Simulation summary

At the HSE03 level, GeRh<sub>5</sub>Sc<sub>6</sub>(001) (Immm) (20.5 Å thick film) shows an electronic DOS in a window of about ±0.2 eV centered on the Fermi energy of 0.466 states/eV per atom.
At the hybrid DFT (HSE06) level, Ba<sub>2</sub>Rh (P-3m1) shows an electronic DOS in a window of about ±0.2 eV centered on the Fermi energy of 0.569 states/eV per atom and a mean Fermi velocity ⟨v<sub>F</sub>⟩ of 5.188 10⁵ m/s.